Calculated properties

reaction Cu(hfac)2(g) + N2H4(g) → Cu(s) + 2 Hhfac(g) + NHNH(g), Hhfac: hexafluoroacetylacetone (enol), hfac: hexafluoroacetylacetonate / ωB97M-V with measured sublimation enthalpies (remark: this method missed its lab check) / ΔH_rxn(298 K) 0.50 eV
initially bare amorphous InGaZnO4, then modified (O replaced by 2 F: 7.7 per nm²), recoil ejection of In from the surface, kick along the outward normal to the In atom, which has 2 In-O and 4 In-F bonds to the surface and lies 1.78 Å below the highest atom, 1.16 nm² cell at 0 K, one trajectory after a recoil of 8.822 eV, the departing fragment being the kicked atoms with any ligands that hung on them, less any that have broken away / r²SCAN molecular dynamics (remark: may be off, as the trajectory didn't conserve energy well; a learned potential made the glass) / kinetic energy associated with the fragment's normal velocity at 14.87 fs 7.41 eV / kinetic energy associated with the fragment's normal velocity at 31.3 fs 5.18 eV / kinetic energy associated with the fragment's normal velocity at 49.3 fs 3.41 eV / kinetic energy associated with the fragment's normal velocity at 70.3 fs 2.00 eV / kinetic energy associated with the fragment's normal velocity at 106.3 fs 0.73 eV / kinetic energy associated with the fragment's normal velocity at 166.31 fs 0.23 eV
2H-MoS2 (space group P63/mmc), F on S's site next to N on S's site, 2H polytype, at the measured lattice, charge 0, C3v symmetry / hybrid DFT (HSE06) / mean separation of the defect's nitrogen atom from 3 neighbouring molybdenum atoms 1.965 angstrom / mean separation of the defect's fluorine atom from 3 neighbouring molybdenum atoms 2.261 angstrom
amorphous In-Ga-Zn oxide (In:Ga:Zn = 1:2:1), O atom (bonded to 1 In, 1 Ga and 1 Zn at 1.82 to 2.09 Å), defect-free, quenched sample 6 / r²SCAN with semicore states (remark: such values missed their lab check; a learned potential made the glass) / C_Q (e²qQ/h) of ¹⁷O 4.88 MHz
gaseous GaCl(NH2)2, name: diamidochlorogallium / binary-encounter-Bethe (BEB) theory on G0W0 levels//ωB97X-D3(BJ) (remark: not checked against measurements) / rate coefficient for ionization by electron impact (Maxwell–Boltzmann distribution, k_BT_e = 2 eV) 3e-16 m³/s / rate coefficient for ionization by electron impact (Maxwell–Boltzmann distribution, k_BT_e = 3 eV) 2.5e-15 m³/s / rate coefficient for ionization by electron impact (Maxwell–Boltzmann distribution, k_BT_e = 5 eV) 1.6e-14 m³/s / rate coefficient for ionization by electron impact (Maxwell–Boltzmann distribution, k_BT_e = 10 eV) 8.2e-14 m³/s
α-cristobalite SiO2(101) surface with 4.9 single silanol groups per nm², band of the torsion of OH bonded to Hf (one mode per cell) at the reacting site after the step Hf-O-H* + AlMe3 → Hf-O-AlMe2* + CH4 (earlier: HfCl4 binds at O-H and loses Cl as HCl, then H2O replaces the grafted group's Cl with OH, releasing HCl (three times)), computational cell 1.6 nm² in area / DFT-PBEsol (remark: not checked against measurements; the product may have lower forms; less sure, as it couples to atoms that were held) / IIR per cell (E ⊥ surface) 0.2 km/mol
an O vacancy near the interface of HfO2 on Ge(001), 0.4 Å into the amorphous HfO2 from interface 1, the upper (001) face of Ge against HfO2 / TASK (remark: one site in one model; one charge is only metastable; a nearby site is lower; a lower state of another sort isn't counted; includes a wider rearrangement of the stack; the carrier is trapped on other atoms nearby; a lower structure may be missing; a broken-symmetry spin state; the same calculation in HSE06 missed its lab check) / +2/+1 CTL with respect to the VBM of Ge -0.24 eV
amorphous InGaZnO_x (In/Ga/Zn molar ratio 1/3/2), Ga atom (bonded to 4 O; 3.31 Å from the defect) at an O vacancy holding one H (charge -1; as H on metal; the missing O was bonded to 2 Ga and 2 Zn; nearest metals Ga at 1.8 Å, Zn at 2.2 Å, Ga at 2.4 Å, Zn at 3.3 Å and Ga at 3.6 Å) / DFT (r2SCAN) (remark: not checked against measurements; a learned potential made the glass; metals trap two of the electrons, and in HSE06 such forms are almost never as stable as charge +1; without the cell's charged background, about 0.2 eV higher per unit of positive charge; with the core hole its sign may differ) / initial-state gallium 1s core-electron binding energy minus its mean value in the film without defects -0.09 eV / ΔEB(Ga 1s, initial state) with respect to the same site in the defect-free cell -0.31 eV